First-principles data

Compound, Space group, System, Functional, Work function [eV]
tetragonal Cu4Ti3, "I4/mmm, No. 139", "(1 0 1) face, top layer Cu, then Ti", r2SCAN, 3.85
Fe5B3, I4/mcm, "(001) surface, ending in half a plane of B over 2 Fe", r2SCAN, 4.87